Computed values

With B3LYP-D4/C-PCM, we obtain for the fourth transition state in the aqueous cleavage of the Ge-O bond of Ge(OH)F2-OSiH3 (a cluster model of SiGe's oxide) by H3PO4 (3 further explicit waters, etchant at 1 mol/L, associative path; at this point: H transfer) a length of the Ge–O bond to the leaving group of 2.058 Å and a modulus of the imaginary frequency ωi of 372 cm^-1.
With B3LYP-D4/C-PCM, we obtain for the second transition state in the aqueous cleavage of the Ge-O bond of Ge(OH)3-OSiH3 (a cluster model of SiGe's oxide) by water (2 further explicit waters, in pure water, associative path; at this point: 2 H transfers) a length of the Ge–O bond to the leaving group of 1.882 Å and a modulus of the imaginary frequency ωi of 388 cm^-1.
With B3LYP-D4/C-PCM, we obtain for the third intermediate in the aqueous cleavage of the Ge-O bond of Ge(OH)F2-OSiH3 (a cluster model of SiGe's oxide) by water (3 further explicit waters, in pure water, associative path; at this point: adduct) a length of the Ge–O bond to the leaving group of 1.879 Å.
With B3LYP-D4/C-PCM, we obtain for the first transition state in the aqueous cleavage of the Ge-O bond of Ge(OH)3-OSiH3 (a cluster model of SiGe's oxide) by F⁻ (2 further explicit waters, etchant at 1 mol/L, associative path; at this point: Ge-F forms) a length of the Ge–O bond to the leaving group of 1.793 Å, a modulus of the imaginary frequency ωi of 117 cm^-1, a Ge-F distance (forming bond) of 2.498 Å and a forming bond–leaving group bond angle of 172 deg.